Calculated properties

Task: estimate the PET-MAD-S 1.6 (machine-learned potential) result for orthorhombic Ge3HfO8 in Immm, #71 (+1.5% strain along [010], no Poisson relaxation).
Answer: energy difference ΔE with respect to the unstrained lattice 3.170 meV/atom and uniaxial stress σ (positive in tension) 6.448 GPa

Task: estimate the rev-vdW-DF2 result for rhombohedral SnGeSTe in R3m, #160 (-2.4% biaxial strain parallel to (0001)).
Answer: energy difference ΔE with respect to the unstrained lattice 7.756 meV/atom and average in-plane stress (tensile positive) -1.903 GPa

Q: What does PET-MAD-S 1.6 (machine-learned potential) give for tetragonal WCu intermetallic in P4/nmm, #129 (+0.8% biaxial strain parallel to (100))?
A: The energy difference ΔE with respect to the unstrained lattice is 1.575 meV/atom and the average in-plane stress (tensile positive) is 2.216 GPa.

Task: estimate the DFT-PBEsol result for orthorhombic BiNbTe4 (bismuth niobium telluride) in Imma, #74 (ε_biax = +1% in the (010) plane, all other strains zero).
Answer: energy difference ΔE with respect to the unstrained lattice 1.138 meV/atom and average in-plane stress (tensile positive) 0.620 GPa

Task: estimate the PET-OMat-S (machine-learned potential) result for tetragonal CoPt2NiAl4 intermetallic in I4mm, #107 (-2% biaxial strain parallel to (001)).
Answer: energy difference ΔE with respect to the unstrained lattice 2.765 meV/atom and average in-plane stress (tensile positive) -1.934 GPa

Task: estimate the PET-OMat-S (machine-learned potential) result for monoclinic Zn3STe2 in Cm, #8 (+3% biaxial strain parallel to (010)).
Answer: energy difference ΔE with respect to the unstrained lattice 13.61 meV/atom and average in-plane stress (tensile positive) 2.697 GPa

Task: estimate the DFT-PBE result for In3AlO6 in R3 (+3.6% shear strain between [1-100] and [0001]).
Answer: energy difference ΔE with respect to the unstrained lattice 3.152 meV/atom and σ_shear 2.325 GPa

Q: What does PET-OMat-S+D3(BJ) (machine-learned potential) give for Bi2Al4O9 in Pbam (+4.5% shear strain between [001] and [010])?
A: The energy difference ΔE with respect to the unstrained lattice is 6.242 meV/atom and the σ_shear is 3.739 GPa.

Task: estimate the PET-OMat-S (machine-learned potential) result for monoclinic ordered ZnS0.5Se0.5 in Cm, #8 ([001]–[010] shear strain: +5.4%).
Answer: energy difference ΔE with respect to the unstrained lattice 5.558 meV/atom and σ_shear 1.506 GPa

Task: estimate the PET-MAD-S 1.6 (machine-learned potential) result for tetragonal Cs2SnICl5 in I4mm, #107 (-1.5% biaxial strain parallel to (100)).
Answer: energy difference ΔE with respect to the unstrained lattice 1.113 meV/atom and average in-plane stress (tensile positive) -0.345 GPa

Task: estimate the DFT-PBEsol result for monoclinic ordered Si2.5Ge0.5Sb4 in Pm, #6 (+2% axial strain in the [100] direction).
Answer: energy difference ΔE with respect to the unstrained lattice 1.388 meV/atom and uniaxial stress σ (positive in tension) 0.686 GPa

Task: estimate the PET-OMAD-S (machine-learned potential) result for orthorhombic TaNb3CN3 in Pmm2, #25 (-0.5% axial strain in the [001] direction).
Answer: energy difference ΔE with respect to the unstrained lattice 0.373 meV/atom and uniaxial stress σ (positive in tension) -2.242 GPa

Task: estimate the DFT (r2SCAN) result for tetragonal TiWRu2 intermetallic in P4/mmm, #123 (-3% biaxial strain parallel to (001)) (remark: doubtful).
Answer: energy difference ΔE with respect to the unstrained lattice 33.62 meV/atom

Q: What does MACE-MPA-0 (machine-learned potential) give for orthorhombic AuIn2Sn2 intermetallic in Aea2, #41 (ε_biax = +4.5% in the (001) plane, all other strains zero)?
A: The energy difference ΔE with respect to the unstrained lattice is 26.41 meV/atom and the average in-plane stress (tensile positive) is 3.165 GPa.

Task: estimate the SevenNet-l3i5 (machine-learned potential) result for monoclinic SnSi5C6 in Cm, #8 (+1.5% strain along [001], no Poisson relaxation).
Answer: energy difference ΔE with respect to the unstrained lattice 3.375 meV/atom and uniaxial stress σ (positive in tension) 6.262 GPa

Task: estimate the DFT-PBEsol result for CdHgSTe in P3m1 (-2% biaxial strain in the (0001) plane).
Answer: energy difference ΔE with respect to the unstrained lattice 6.129 meV/atom and average in-plane stress (tensile positive) -1.608 GPa

Q: What does revPBE give for a two-dimensional (2D) nanosheet of platinum diselenide (isotropic in-plane strain of +1.2%)?
A: The energy difference ΔE with respect to the unstrained lattice is 3.871 meV/atom and the mean in-plane stress (σ_xx + σ_yy)/2 (negative in compression) is 1.008 N/m.

Task: estimate the DFT-PBEsol result for stephanite (Ag5SbS4) (+2% biaxial strain parallel to (010)).
Answer: energy difference ΔE with respect to the unstrained lattice 2.599 meV/atom and average in-plane stress (tensile positive) 1.098 GPa

Q: What does DFT-PBE give for a two-dimensional (2D) nanosheet of Hf2TiS3Se3 (isotropic in-plane strain of +1%)?
A: The energy difference ΔE with respect to the unstrained lattice is 1.909 meV/atom and the mean in-plane stress (σ_xx + σ_yy)/2 (negative in compression) is 0.853 N/m.

Task: estimate the rev-vdW-DF2 result for monoclinic HfPtSe4 (hafnium platinum selenide) in C2/m, #12 (ε_biax = +2% in the (100) plane, all other strains zero).
Answer: energy difference ΔE with respect to the unstrained lattice 6.513 meV/atom and average in-plane stress (tensile positive) 2.228 GPa

Task: estimate the DFT-PBEsol result for Ba4P2FCl in C2/m (-0.5% biaxial strain in the (010) plane).
Answer: energy difference ΔE with respect to the unstrained lattice 0.307 meV/atom and average in-plane stress (tensile positive) -0.261 GPa

Task: estimate the MACE-MPA-0 (machine-learned potential) result for rhombohedral manganese orthotellurate in R-3, #148 (-2% biaxial strain parallel to (0001)) (remark: not the ground state).
Answer: energy difference ΔE with respect to the unstrained lattice 6.562 meV/atom and average in-plane stress (tensile positive) -4.140 GPa

Task: estimate the MACE-MPA-0 (machine-learned potential) result for tetragonal zinc tetraphosphide in P4_12_12, #92 (+2.4% axial strain in the [100] direction).
Answer: energy difference ΔE with respect to the unstrained lattice -0.154 meV/atom and uniaxial stress σ (positive in tension) 1.280 GPa

Task: estimate the PET-OMat-S (machine-learned potential) result for chalcopyrite zinc silicon arsenide in I-42d, #122 (-2% biaxial strain parallel to (001)).
Answer: energy difference ΔE with respect to the unstrained lattice 6.409 meV/atom and average in-plane stress (tensile positive) -2.368 GPa